Simulation summary

Formula; Symmetry; Case; Theory; Remark; Result; experimental value
BiAsTe; Pnma; -; DFT (PBEsol); -; heat of formation -0.03 eV atom⁻¹; -
AuTaCl6; R-3; -; rSCAN; -; computed direct band gap 1.428 eV; -
CuAl2-type FeGe2; -; -; hybrid DFT (HSE06); -; "N(E) within ~0.2 eV of EF 0.221 states/eV per atom; electron spin polarization in an energy window around EF 32.08 %; highest spin moment of any atom 2.426 μ_B"; ordered moment = 1 μB (for Fe, 4.2 K, approximate)
Cu2MnHfS4; I-42m; +2% (010) biaxial strain, out-of-plane dimension fixed; PBEsol+DMFT; -; "maximum dynamically screened moment of a d shell in the paramagnetic state 4.785 μ_B; largest instantaneous d-electron local moment 4.808 μ_B"; -
NaAg2AlF6; Fm-3m; at 3 GPa; DD-r²SCANH; -; computed band gap 6.69 eV; -
Ba2HgMoO6; Fm-3m; -; DFT (r2SCAN); -; heat of formation -2.31 eV atom⁻¹; -
MnCoP; P-62m; cell parameters taken from MnRhP; optB88-vdW; -; magnetic moment 1.05 μ_B/atom; unstrained MnCoP (Pnma): saturation moment per atom = 1 μB (approximate)
GeBiSbSe4; -; sheet; sX-LDA; doubtful; CBM depth below vacuum 6.02 eV; -